Simulation summary

Crystal	Symmetry	System	Theory	Remark	Result	experiment
CuAgBiF8	Cm	-2.25% uniaxial strain along [100], other dimensions held	r²SCAN	doubtful: the gap is so narrow that the bands may be crossed or inverted	calculated energy band gap 0.1 eV	-
VRhCoIr	Pmmm, no. 47	-0.8% equibiaxial strain in (001)	PBEsol	-	density of states within about 0.2 eV of the Fermi energy 0.614 states/eV per atom; average Fermi velocity 4.151 10⁵ m/s; E(ε) − E(0) 2.769 meV atom⁻¹; mean biaxial stress (tension positive) -4.439 GPa	-
Bi2Se3 (dibismuth triselenide)	R-3m, no. 166	pressurized to 2 GPa	r²SCAN	-	lattice parameter a 4.098 Å; c-axis length 27.46 Å; mass per unit volume 8.170 g/cm3; mean distance to the closest neighbouring atom 2.886 Å	Bi2Se3 (R-3m) at ambient pressure: a = 4.14, c = 28.59 Å; Bi2Se3 (trigonal, R-3m) at ambient pressure: density = 7.4 g/cm³
MnAu8Cu2	C2/m, no. 12	-1.5% equibiaxial strain in (100)	PBEsol	-	density of states within about 0.4 eV of the Fermi energy 0.314 states/eV per atom; spin polarisation near the Fermi level -7.95 %; largest single-site spin moment (m_max) 4.009 μB; E(ε) − E(0) 2.278 meV atom⁻¹; mean biaxial stress (tension positive) -1.504 GPa	-
CoRu2Sb	Fm-3m	+3% biaxial strain in the (111) plane	rVV10	-	orbital magnetic moment of the most magnetic element 0.143 μB; E(ε) − E(0) 27.22 meV atom⁻¹; mean biaxial stress (tension positive) 9.212 GPa	-
ordered FeNi6Al0.5Ga0.5	I4/mmm, no. 139	-	MS-B86bl	-	density of states within about 0.4 eV of the Fermi energy 0.565 states/eV per atom; spin polarisation near the Fermi level -41.79 %; largest single-site spin moment (m_max) 3.048 μB	-
SnSiO3	R3m, no. 160	-	BLYP+D3(BJ)	doubtful	formation enthalpy -2.0 eV/atom	-
B4N3P	Amm2	-	GFN1-xTB (tight binding)	-	B0 287 GPa	-
Sn2H6Cl5SeTa	Cmc21	-	r2SCAN+D3(BJ)	-	V/N 22 Å³ per atom	-
Y4RuNi3	I4/mmm	I4/mmm order with 50% unlike pairs	OFR2	doubtful: it includes the strain energy of another functional's geometry	formation enthalpy -0.3 eV/atom	-
IrTa2Ge2	C2/m, no. 12	-	r²SCAN	-	formation enthalpy -0.3 eV/atom	-
BaGe7P12	R-3, no. 148	-2% equibiaxial strain in (0001)	MACE-MPA-0 (machine-learned potential)	-	E(ε) − E(0) 6.502 meV atom⁻¹; mean biaxial stress (tension positive) -2.501 GPa	-
Ti4MnSe8	R-3m, no. 166	-	PET-OMat-S (machine-learned potential)	-	lowest Γ-point phonon frequency excluding acoustic modes (imaginary reported as negative) 48.77 cm⁻¹	-
MnFe2MgN	P4/mmm, no. 123	+1% equibiaxial strain in (001)	MACE-MPA-0 (machine-learned potential)	-	V/N 12 Å³ per atom	-
SrMg5	P6/mmm, no. 191	-	PBEsol	-	B0 30 GPa	-
Ru2Sb3	R-3c	-	HSE06	-	formation enthalpy -0.2 eV/atom	-
Si2C3	Imma, no. 74	(010) plane strained biaxially by +2.4%, remaining dimensions unchanged	r2SCAN+D3(BJ)-ATM	-	E(ε) − E(0) 23.85 meV atom⁻¹; mean biaxial stress (tension positive) 13.63 GPa	-
YScAl2N4	I-4m2	-	BLYP	doubtful: it includes the strain energy of another functional's geometry	formation enthalpy -1.5 eV/atom	-
CdRuNi2C	P4/mmm, no. 123	-	AM05	-	formation enthalpy 0.0 eV/atom	-
δ-Al3Ni2	-	shear strain of +4.5% between the [1-100] and [11-20] directions	PBEsol+DMFT	-	largest local d moment surviving at long times in the paramagnet 0.025 μB; max. d-shell μ_inst 0.937 μB; quasiparticle mass enhancement 1.101	-
MoZrSnSe6	P312, no. 149	-	LDA+U	-	calculated energy band gap 0.0 eV	-
HfTaGe	I4/mmm, no. 139	-	SCAN+rVV10	-	density of states within about 0.2 eV of the Fermi energy 0.421 states/eV per atom	-
Al4BP5	I-4m2	-	PBEsol	-	calculated energy band gap 0.8 eV	-
copper(II) aluminate spinel	-	pressurized to 6 GPa	PBEsol+DMFT	-	largest local d moment surviving at long times in the paramagnet 0.943 μB; max. d-shell μ_inst 0.974 μB	-